We ran hybrid DFT (HSE06) on neodymium aluminum oxide perovskite (space group R-3c) (remark: 4f levels left out) and found that its theoretical bandgap is 5.74 eV.
We ran DFT (r2SCAN) on Mn2Co3Ge (manganese cobalt germanide) (space group P-3m1) and found that its product of resistivity and electron mean free path along the least favourable axis is 19.9 ×10⁻¹⁶ Ω m² and its current spin polarisation P is 98 %.
We ran r2SCAN+U on LaV(PO4)2 (space group C2) and found that its La-site Vzz is -18.3 ×10²¹ V/m², its EFG asymmetry (La) is 0.12, its unsigned quadrupole coupling constant (QCC) of La is 91.1 MHz, its highest nuclear quadrupole resonance frequency of lanthanum is 19.5 MHz, its V-site Vzz is 7.85 ×10²¹ V/m² and its EFG asymmetry (V) is 0.46.
We ran DFT (r2SCAN) on Y2Ru3Ir intermetallic (space group P63/mmc) and found that its average Bader charge of Y is 1.65 e, its average Bader charge of Ru is -0.68 e and its average Bader charge of Ir is -1.26 e.
We ran DFT (r2SCAN) on LaFeBC (space group P4/nmm) and found that its n(La 5d) per atom summed over filled states is 2.0, its centroid of the occupied La 5d PDOS (EF = 0) is -3.07 eV, its n(La 4f) per atom summed over filled states is 0.2, its centroid of the occupied La 4f PDOS (EF = 0) is -2.20 eV, its n(Fe 3d) per atom summed over filled states is 6.6 and its centroid of the occupied Fe 3d PDOS (EF = 0) is -2.83 eV.
When Ba6AuGa2N (barium gold gallium nitride) (space group P21/c) is calculated with DFT (r2SCAN), the unsigned quadrupole coupling constant (QCC) of N is 0.313 MHz and the highest nuclear quadrupole resonance frequency of nitrogen is 0.287 MHz.
We ran DFT (r2SCAN) on Cu3Zn (space group I4/mmm) and found that its ⟨V_Bader⟩(Cu) is 12.0 Å³ and its ⟨V_Bader⟩(Zn) is 11.7 Å³.
When Cu5As (copper arsenide) (space group Cmme) is calculated with DFT (r2SCAN), the product of resistivity and electron mean free path along the least favourable axis is 15.2 ×10⁻¹⁶ Ω m².
When TaAgAu2 intermetallic (space group P4/mmm) is calculated with DFT (r2SCAN), the formation energy is -0.07 eV/atom.
When AgMgTe2 (silver magnesium telluride) (space group Amm2) is calculated with r2SCAN+rVV10, the wavelength of the dip in R(λ) is 500 nm and the R at the reflectance dip is 15 %.
We ran DFT (r2SCAN) on erbium sesquisulfide (space group Pnma) and found that its energy separation ΔE to the next valence band is 0.23 eV.
When Ca2PdPt4Sn3 intermetallic (space group P-4m2) is calculated with DFT (r2SCAN), the n(Sn 5p) per atom summed over filled states is 2.9 and the centroid of the occupied Sn 5p PDOS (EF = 0) is -3.66 eV.
We ran DFT (r2SCAN) on V2AuN (space group R-3m) and found that its L* is 81, its colour parameter a* is -3, its b* value is 1 and its chroma C* is 4.
When CoSn3Te (cobalt tin telluride) (space group P21) is calculated with hybrid DFT (HSE06), the theoretical bandgap is 0.00 eV.
When RbAgZrSe3 (rubidium silver zirconium selenide) (space group P21/m) is calculated with r2SCAN+rVV10, the average Bader charge of Rb is 0.81 e, the average Bader charge of Ag is 0.17 e, the average Bader charge of Zr is 2.04 e and the average Bader charge of Se is -1.01 e.
When Sc4CSeS2 (space group P2/m) is calculated with DFT (r2SCAN), the elastic stiffness constant C44 is 87.7 GPa, the elastic stiffness constant C55 is 71.2 GPa, the elastic stiffness constant C66 is 81.2 GPa, the elastic stiffness constant C15 is -5.7 GPa, the elastic stiffness constant C25 is 16.4 GPa and the elastic stiffness constant C35 is 0.4 GPa.
We ran r2SCAN+rVV10 on Na3VO2(HIO6)·5H2O (space group P-1) and found that its hole density-of-states effective mass is 16 m_0, its valence band effective density of states Nv at 300 K is 1.7e+21 cm^-3 and its energy separation ΔE to the next valence band is 0.00 eV.
When TiNiRh2 (space group P4/mmm) is calculated with DFT (r2SCAN), the Ni–Rh nearest-neighbor distance is 2.62 Å and the Ti–Rh nearest-neighbor distance is 2.62 Å.
We ran DFT (r2SCAN) on RbK2TcO4 (rubidium potassium technetium oxide) (space group I-42m) and found that its ⟨V_Bader⟩(Rb) is 26.3 Å³, its ⟨V_Bader⟩(K) is 19.8 Å³, its ⟨V_Bader⟩(Tc) is 16.4 Å³ and its ⟨V_Bader⟩(O) is 17.8 Å³.
We ran DFT (r2SCAN) on Y2Pt3AuSn4 intermetallic (space group P-4m2) and found that its V/N is 22.1 Å³/atom.
When AgCuF5 (silver copper fluoride) (space group C2/m) is calculated with r2SCAN+U+rVV10, the formation energy is -1.44 eV/atom.
When CaYPt intermetallic (space group P-62m) is calculated with DFT (r2SCAN), the net spin moment with SOC is 0.15 μB per formula unit.
When Sc8Ru2Sn (space group Imm2) is calculated with DFT (r2SCAN), the n(Sn 5p) per atom summed over filled states is 3.5 and the centroid of the occupied Sn 5p PDOS (EF = 0) is -2.86 eV.
When Co2CrO5 (space group C2/c) is calculated with r2SCAN+U, the Cr–O nearest-neighbor distance is 1.83 Å and the Co–O nearest-neighbor distance is 1.85 Å.